## Cd2HgSeTe2 (#119)
Stillinger-Weber (force field) results
mean atomic volume: 31.7 Å^3/atom

## K4ICl3 (#221)
r2SCAN+D4 results
mean atomic volume: 34.7 Å^3/atom

## Li2MgAg3 (#164)
PBEsol results
mean atomic volume: 16.0 Å^3/atom

## Cd3STe2 (#119)
PBEsol+D3 results
mean atomic volume: 29.4 Å^3/atom